Calculated properties

Within PBEsol on HSE06 geometries, interstitial N next to interstitial N in wurtzite AlN in P63mc (charge -1, spin 1/2, about C1 symmetry, nucleus: Al with 5 N at 1.93 to 2.04 Å, 2.04 Å from the atom with the most spin) (remark: the isotropic part lacks core polarization) is found to have an isotropic ²⁷Al hyperfine coupling a of 0.58 MHz and an axial ²⁷Al hyperfine coupling b (A∥ = a + 2b) of 3.53 MHz.